Formula; Case; Functional; Remark; Result
As + Ta system (two neutral atoms in free space); lowest electronic state found, unrestricted calculation; scalar-relativistic ωB97M-V; unlike r2SCAN's; "N_α − N_β at R = 1 Å 0.00; N_α − N_β at R = 1.3 Å 2; N_α − N_β at R = 1.5 Å 2; N_α − N_β at R = 2.2 Å 0.00"
3-layer stack of GaSe in AbbA CaaC AbbA stacking; stacking written from the bottom layer up, anion sites capitalized; HSE06-D3(BJ) on r2SCAN+rVV10 geometries; not checked against measurements; "change in electrostatic potential from the bottom vacuum to the top vacuum 0.0 mV; P_2D (out of plane, positive upward) 0.000 pC/m"
interstitial H in a non-crystalline In-Ga-Zn mixed oxide (In:Ga:Zn = 1:3:2 by moles of metal); q = +1, hydroxyl with O–Ga = 1.85 Å and O–Zn = 2.12 Å, next O at 2.35 Å from H; r2SCAN; "a learned potential made the glass; this method's wavenumbers just missed their lab check"; "harmonic ν(O-H) 3694 cm^-1; bond length d(O-H) 0.968 Å; q_Bader(H) 0.60 e"
nonpolar orthorhombic Pbcn polymorph of HfO2 at an Cd cation fraction of 9.38% and a compensating O-vacancy site fraction of 4.69%; fully relaxed, single Hf29Cd3O61 SQS; HSE06 on r2SCAN+rVV10 geometries; not checked against measurements; "shift of the highest occupied level from its position in the polar Pca2_1 phase, using anion alignment -0.29 eV; ΔE_C relative to the polar Pca21 phase (aligned at the anions) -0.29 eV"
wurtzite GaN alloyed with Sc at 37.5% of the cation sites; fully relaxed, one Ga30Sc18N48 SQS, uniform switching through the layered hexagonal (P6_3/mmc) structure; r2SCAN; -; P_s = ΔP/2 along the c axis 114.5 μC/cm²
gaseous RuF(CO); name: carbonylfluororuthenium; ωB97X-D3(BJ); -; "energy of zero-point vibrations 0.253 eV; harmonic wavenumber of the lowest-frequency vibration 45 cm^-1; maximum harmonic wavenumber ν̃_max 2126 cm^-1"
the gas-phase dissociative electron attachment e⁻ + TaEt → Ta + C2H5⁻; -; PBE0-D3(BJ)//ωB97X-D3(BJ); "not checked against measurements; an atom's spin-orbit lowering may be too small"; reaction threshold energy from thermochemistry at 0 K 2.72 eV
gaseous tetrakis(diethylamido)zirconium (Zr(NEt2)4); "C atom (bonded to 2 H, N and C; one of 8 alike), isolated molecule"; RPBE ΔSCF on r2SCAN+rVV10 geometries; its lab check passed, but lacked some of these elements; "vacuum-referenced C 1s core-level binding energy calibrated against one experimental peak 290.60 eV; C 1s binding energy shift relative to C bonded to 4 H in gas-phase CH4 -0.24 eV"
reaction AlH3(N(CH3)3)* → AlH2(N(CH3)3)* + H* on Al-terminated RuAl(100) precovered with 14.9 Al per nm²; 1.07 nm² of surface per periodic cell; r2SCAN+rVV10//rev-vdW-DF2; "the same calculation in rev-vdW-DF2 missed its lab check on clean surfaces' barriers; a bond is so stretched that an adsorbate may be little more than its pieces; an adsorbed state may be short-lived; the layer is metastable; the top lies below the separated reactants or products"; E_a from the adsorbed reactant -0.03 eV
reaction Ru(PhEt)(chd)* → Ru(PhEt)* + chd* on Ru(10-15); PhEt: ethylbenzene, chd: 1,3-cyclohexadiene; rev-vdW-DF2; "this method missed its lab check; a bond is so stretched that an adsorbate may be little more than its pieces"; E_a from the adsorbed reactant 0.53 eV
BaF2 (111); reaction Ba* + 2 F* + 2 Hacac(g) → Ba vacancy + Ba(acac)2(g) + 2 HF(g) at a top Ba atom (originally bonded to 7 F), simulation cell with a 1.48 nm² cross-section parallel to the surface; ωB97M-V//r2SCAN+rVV10; r2SCAN+rVV10 missed its lab check on which materials etch; overall energy of reaction per atom etched 5.50 eV
CH3CHCH adsorbed on the N/Ti termination of TiN(100); -; rev-vdW-DF2; -; "net Bader charge of the adsorbate -0.57 e; ΔWF on adsorption, 1.07 nm² per adsorbate 0.34 eV; highest harmonic vibrational frequency of the adsorbate 2991 cm^-1"